Within HSE06+D3, a sheet of YHBrI (space group P-3m1) (1 layer) is found to have a theoretical band gap Eg of 4.4 eV.

Within PBEsol, the Bi2SbTe(11-20) surface (space group #166) (9.2 Å film) is found to have an E_surf of 0.4 J/m^2.

A neutral In vacancy (site 1 of 4) in In2GaP2As (space group #6) (24-atom cell, from the pure elements) was studied in MACE-MPA-0 (machine-learned potential), where its E_f equals 2.9 eV.

NbRuCu (space group I4mm) was studied in PBEsol, where its average volume per atom equals 14 Å^3/atom.

Within optB88-vdW, Pt substituting for Rh (next to 10 Ir and 2 Rh) in Ir5Rh3 (space group #65) (1 in 12) (remark: doubtful: it includes the strain energy of another functional's geometry) is found to have a substitutional energy of 0.3 eV.

Within r2SCAN, Zr substituting for Bi (site 1 of 2) in rhombohedral BaBiO3 (1 in 8) is found to have an a-axis length of 6.157 Å, a lattice parameter c of 14.95 Å, a mean distance between the dopant and its 6 nearest neighbours of 2.108 Å and a change in average atomic volume of -1.340 %.

the Mg2CdSe2Te(100) surface (space group #36) (19.6 Å film) was studied in PBEsol+D3 (remark: doubtful: it includes the strain energy of another functional's geometry), where its E_surf equals 0.6 J/m^2.

A neutral W vacancy (next to 1 Mo, 3 Nb and 4 W) in Nb2W3Mo2 (space group #166) (28-atom cell) was studied in PBEsol, where its mean density of states in a window of roughly ±0.4 eV centred on EF equals 0.606 states/eV per atom.

The (11-20) surface of Ra2AsI (space group R-3m) (7.4 Å film) was studied in HISS, where its electron affinity χ equals 2.4 eV.

Within vdW-DF-C09, Sr substituting for Y in YCuSe2 (space group P21/c) (1 in 8) (remark: doubtful: it includes the strain energy of another functional's geometry) is found to have a substitutional energy of 0.9 eV.

Neutral interstitial Sr in Sr2Cu4ZnSi3 (space group #115) (30-atom cell, from the pure elements) was studied in PBEsol, where its E_f equals 4.0 eV.

half-Heusler ZrPdGe was studied in PBEsol, where its average volume per atom equals 19 Å^3/atom.

the MnNi2Zn(100) surface (space group #139) (3.7 Å film) was studied in PET-OMat-S (machine-learned potential), where its E_surf equals 1.8 J/m^2.

Sc8SnSiGe2S4 (space group C2/m) was studied in TM, where its mean density of states in a window of roughly ±0.4 eV centred on EF equals 0.393 states/eV per atom.

Within vdW-DF2, Pb substituting for Ru (site 2 of 3) in BiRu3O6 (space group #146) (1 in 9) (remark: doubtful: it includes the strain energy of another functional's geometry) is found to have a substitutional energy of 0.5 eV.

Within PBEsol, a neutral Na vacancy (site 2 of 2) in NaO (space group P63/mmc) (32-atom cell, O-rich) is found to have an E_f of 0.2 eV.

Within r2SCAN+D3(BJ), a sheet of PbMn2Br6 (space group #12) (1 layer) is found to have an average distance from each atom to its closest neighbor of 2.726 Å, a vertical height h between the lowest and highest atoms of 3.327 Å, an a-axis length of 3.973 Å and a lattice parameter b of 21.30 Å.

Within PBEsol, ZrCo3Si2 (space group #12) is found to have a mean density of states in a window of roughly ±0.4 eV centred on EF of 0.724 states/eV per atom.

Within PET-OMat-S (machine-learned potential), Ba substituting for Sr (4-fold site) in Sr5Ag3 (space group #69) (1 in 20) is found to have a substitutional energy of 0.2 eV.

Within PBEsol, Cl substituting for O in Mg2VO4 (space group Fd-3m) (1 in 16) is found to have an a-axis length of 8.447 Å, a d_avg (doped site to nearest atom) of 2.268 Å and a change in average atomic volume of 4.354 %.

Within PBEsol, a neutral F vacancy in CdOsF6 (space group R-3) (32-atom cell) is found to have a mean density of states in a window of roughly ±0.4 eV centred on EF of 0.455 states/eV per atom, a spin polarisation in the vicinity of the Fermi level of -99.23 % and a total magnetization of the cell of 9 μ_B.

the LaZn3Al(100) surface (space group #107) (8.6 Å film) was studied in r2SCAN, where its E_surf equals 1.2 J/m^2.

Within HSE06, Zr substituting for Y in YRh2GaSi (space group #129) (1 in 8) (remark: doubtful) is found to have a substitutional energy of 0.7 eV.

Within LDA, α-LaB3O6 is found to have a theoretical width of the largest electronic gap close to EF of 5.329 eV and a theoretical E_LUMO − E_HOMO of 5.329 eV.

Within MACE-MPA-0 (machine-learned potential), Mn2AlCoC4 (space group C2) is found to have an average volume per atom of 10 Å^3/atom.

Within SCAN+rVV10, AlGaSe2 (space group #8) (remark: doubtful: the cell isn't fully relaxed) is found to have a ΔHf of -0.7 eV atom⁻¹.

The (100) surface of W2NiP3 (space group C2/m) (18.2 Å film) was studied in mBEEF (remark: doubtful: it includes the strain energy of another functional's geometry), where its E_surf equals 1.9 J/m^2.

Within HSE06, the (11-20) surface of ScVB4 (space group P6/mmm) (9.1 Å film) (remark: doubtful: it includes the strain energy of another functional's geometry) is found to have an E_surf of 3.4 J/m^2.

A neutral Ru vacancy (next to 6 Ru, 1 Sc and 7 Sn) in ScRu3Sn2 (space group P-3m1) (36-atom cell) was studied in r2SCAN-L (remark: doubtful), where its mean density of states in a window of roughly ±0.4 eV centred on EF equals 0.401 states/eV per atom.

Within MS-B86bl, Sr3MgN (space group Pm-3m) is found to have a mean density of states in a window of roughly ±0.4 eV centred on EF of 0.770 states/eV per atom.

Within rMS-RPBEl, the (111) surface of vacancy-ordered double perovskite Cs2HfBr6 (space group Fm-3m) (6.2 Å film) is found to have an E_vac − E_VBM of 6.3 eV.

A (100) film of Pt2Al (about 11 Å thick) was studied in HSE06, where its mean density of states in a window of roughly ±0.2 eV centred on EF equals 0.265 states/eV per atom.